{"compound": "BiSnAu₂In", "space_group": "C2/m", "method": "MACE-MPA-0 (machine-learned potential)", "GH [GPa]": 8.97, "isotropic Young's modulus in the Voigt–Reuss–Hill (VRH) scheme [GPa]": 25.42, "Poisson's ratio (Voigt–Reuss–Hill average)": 0.417, "longitudinal wave speed cL in a polycrystal [km/s]": 2.436, "transverse elastic wave velocity in the polycrystal [km/s]": 0.918, "elastic Debye temperature θD [K]": 104.6}